Simulation summary

At the N12 level, substitutional Nb on the Ti site in cubic TiRhCu₄ [F4̄3m] (1 in 4) shows an electronic DOS in a window of about ±0.4 eV centered on the Fermi energy of 0.591 states/eV per atom.

At the rVV10 level, orthorhombic silicon diphosphide [Pnma] shows a me* of 0.33 m_e.

At the BEEF-vdW level, the neutral O vacancy (3-fold site) in trigonal BaMnS₂O₈ [P321] (36-atom cell, from the pure elements) (remark: doubtful: it includes the strain energy of another functional's geometry) shows a formation energy E_f of 2.34 eV.

According to r2SCAN+rVV10, B substituting for N (3-fold site) in W2N3 [P63/mmc] (1 in 24) has an a-axis length of 2.866 Å, a c lattice constant of 15.56 Å, a mean distance between the dopant and its 3 nearest neighbours of 1.544 Å and a volumetric strain based on volume per atom of -0.397 %.

At the DFT-r2SCAN level, monoclinic Sr₂CaIn₂As₄ [C2/m] shows a formation energy of -1.01 eV atom⁻¹.

According to DFT (LDA), ε-indium monoselenide has a theoretical occupied-unoccupied gap of 0.181 eV.

At the DFT-HSE06 level, substitutional Bi on the S site (site 8 of 8) in trigonal MgZn₃S₄ [P3m1] (12.5% Bi) shows a theoretical occupied-unoccupied gap of 0.000 eV.

At the DFT-PBEsol level, substitutional Ba on the Y site (site 2 of 2) in rhombohedral CaY₂ZrO₆ [R3] (1 in 8) shows a net magnetic moment of the simulation cell (spin only) of 1 μ_B and a maximum local spin moment of 0.113 μ_B.